r2SCAN meta-GGA predicts that KPH2S2 (C2/c) has a mean force-constant self-term for K of 31 N/m, a mean force-constant self-term for P of 526 N/m, a mean force-constant self-term for H of 138 N/m and a mean force-constant self-term for S of 148 N/m.

r2SCAN meta-GGA gives Ba4Ir3O10 (Cmce) a mean force-constant self-term for Ba of 87 N/m, a mean force-constant self-term for Ir of 585 N/m and a mean force-constant self-term for O of 171 N/m.

r2SCAN meta-GGA predicts that Zn2SiO4 (R-3) has a mean force-constant self-term for Zn of 191 N/m, a mean force-constant self-term for Si of 719 N/m and a mean force-constant self-term for O of 307 N/m.

r²SCAN+rVV10 gives BaSr2CaSb2O (I4mm) a mean force-constant self-term for Ba of 62 N/m, a mean force-constant self-term for Sr of 93 N/m, a mean force-constant self-term for Ca of 53 N/m, a mean force-constant self-term for Sb of 70 N/m and a mean force-constant self-term for O of 93 N/m.

r2SCAN meta-GGA gives BaGa4O7 (P63/m) a mean force-constant self-term for Ba of 98 N/m, a mean force-constant self-term for Ga of 326 N/m and a mean force-constant self-term for O of 231 N/m.

r²SCAN+rVV10 gives cesium thiocyanate (Pnma) a mean force-constant self-term for Cs of 32 N/m, a mean force-constant self-term for C of 746 N/m, a mean force-constant self-term for N of 568 N/m and a mean force-constant self-term for S of 211 N/m.

r2SCAN meta-GGA gives Cu2CdSiS4 (Pmn21) a mean force-constant self-term for Cu of 61 N/m, a mean force-constant self-term for Cd of 91 N/m, a mean force-constant self-term for Si of 282 N/m and a mean force-constant self-term for S of 167 N/m.

r2SCAN meta-GGA gives SrLa2O4 (Pnma) a mean force-constant self-term for Sr of 92 N/m, a mean force-constant self-term for La of 203 N/m and a mean force-constant self-term for O of 103 N/m.

r2SCAN meta-GGA predicts that strontium magnesium pyrophosphate (P21/c) has a mean force-constant self-term for Sr of 107 N/m, a mean force-constant self-term for Mg of 171 N/m, a mean force-constant self-term for P of 1043 N/m and a mean force-constant self-term for O of 363 N/m.

r2SCAN meta-GGA predicts that α-copper(II) iodate has a mean force-constant self-term for Cu of 189 N/m, a mean force-constant self-term for I of 572 N/m and a mean force-constant self-term for O of 210 N/m.

r2SCAN meta-GGA gives Cu3(PO4)F3 (R3) a mean force-constant self-term for Cu of 229 N/m, a mean force-constant self-term for P of 926 N/m, a mean force-constant self-term for O of 328 N/m and a mean force-constant self-term for F of 134 N/m.

r2SCAN meta-GGA predicts that AgCuPdF6 (P42nm) has a mean force-constant self-term for Ag of 116 N/m, a mean force-constant self-term for Cu of 258 N/m, a mean force-constant self-term for Pd of 241 N/m and a mean force-constant self-term for F of 82 N/m.

r²SCAN+rVV10 predicts that SrCuSb (P63/mmc) has a mean force-constant self-term for Sr of 64 N/m, a mean force-constant self-term for Cu of 69 N/m and a mean force-constant self-term for Sb of 117 N/m.

r2SCAN meta-GGA gives Li2SiO3 (Cmc21) a mean force-constant self-term for Li of 77 N/m, a mean force-constant self-term for Si of 753 N/m and a mean force-constant self-term for O of 319 N/m.

r2SCAN meta-GGA predicts that Sc3P (Pnma) has a mean force-constant self-term for Sc of 103 N/m and a mean force-constant self-term for P of 125 N/m.

r²SCAN+rVV10 predicts that SrCaZnSb2 (Cmc21) has a mean force-constant self-term for Sr of 54 N/m, a mean force-constant self-term for Ca of 80 N/m, a mean force-constant self-term for Zn of 64 N/m and a mean force-constant self-term for Sb of 95 N/m.

r²SCAN+rVV10 predicts that NaGdCl4 (P-1) has a mean force-constant self-term for Na of 27 N/m, a mean force-constant self-term for Gd of 155 N/m and a mean force-constant self-term for Cl of 66 N/m.

r2SCAN meta-GGA predicts that Pb4Cu(SO4)2(OH)6 (P-1) has a mean force-constant self-term for Pb of 107 N/m, a mean force-constant self-term for Cu of 225 N/m, a mean force-constant self-term for H of 269 N/m, a mean force-constant self-term for S of 1159 N/m and a mean force-constant self-term for O of 341 N/m.

r²SCAN+rVV10 gives Ba2Ca2BiAsO (I4mm) a mean force-constant self-term for Ba of 65 N/m, a mean force-constant self-term for Ca of 86 N/m, a mean force-constant self-term for Bi of 80 N/m, a mean force-constant self-term for As of 63 N/m and a mean force-constant self-term for O of 82 N/m.

r2SCAN meta-GGA gives NaSr3RuO6 (R-3c) a mean force-constant self-term for Na of 81 N/m, a mean force-constant self-term for Sr of 122 N/m, a mean force-constant self-term for Ru of 553 N/m and a mean force-constant self-term for O of 158 N/m.

r2SCAN meta-GGA predicts that α-zinc borate phosphate has a mean force-constant self-term for Zn of 158 N/m, a mean force-constant self-term for B of 611 N/m, a mean force-constant self-term for P of 1006 N/m and a mean force-constant self-term for O of 338 N/m.

r2SCAN meta-GGA gives Ca5V3O13 (P63/m) a mean force-constant self-term for Ca of 115 N/m, a mean force-constant self-term for V of 840 N/m and a mean force-constant self-term for O of 226 N/m.

r²SCAN+U predicts that CaLaFeTaO6 (Pc) has a mean force-constant self-term for Ca of 106 N/m, a mean force-constant self-term for La of 188 N/m, a mean force-constant self-term for Fe of 156 N/m, a mean force-constant self-term for Ta of 498 N/m and a mean force-constant self-term for O of 180 N/m.

r2SCAN meta-GGA predicts that Zr2Fe (I4/mcm) has a mean force-constant self-term for Zr of 94 N/m and a mean force-constant self-term for Fe of 90 N/m.